Ti-Ni-Rh-Al compound TiNiRhAl in F-43m, no. 216
functional: DFT (r2SCAN)
distance to the convex hull: 33 meV per atom
cohesive energy per atom: 5.42 eV/atom
theoretical density: 7.34 g/cm^3